DFT results

DFT (LDA) run on Gd-doped wurtzite AlN with Gd on 16.7% of cation sites, (0001) growth plane, -1% biaxial strain, one quasi-random Al40Gd8N48 simulation cell, free of domain walls (remark: not checked against measurements) finished: e33 piezoelectric coefficient = 1.55 C m⁻², e31 piezoelectric coefficient = -0.78 C m⁻², e15 piezoelectric coefficient = -0.53 C m⁻², piezoelectric modulus e31,f of a laterally clamped film = -1.40 C m⁻²